Calculated properties

[r2SCAN] LaTiO3Br (C2/m): avg. Bader vol. (La) = 19.6 Å³, avg. Bader vol. (Ti) = 7.1 Å³, avg. Bader vol. (O) = 14.5 Å³, avg. Bader vol. (Br) = 35.2 Å³
[r2SCAN] Y5Fe2Ag (#140): avg. Bader vol. (Y) = 20.4 Å³, avg. Bader vol. (Fe) = 29.5 Å³, avg. Bader vol. (Ag) = 41.1 Å³
[r²SCAN+rVV10] TaRhS4 (#31): avg. Bader vol. (Rh) = 13.5 Å³, avg. Bader vol. (Ta) = 11.6 Å³, avg. Bader vol. (S) = 22.7 Å³
[r²SCAN+U] MgZnV2O6 (#8): avg. Bader vol. (Mg) = 5.0 Å³, avg. Bader vol. (Zn) = 10.6 Å³, avg. Bader vol. (V) = 8.0 Å³, avg. Bader vol. (O) = 16.1 Å³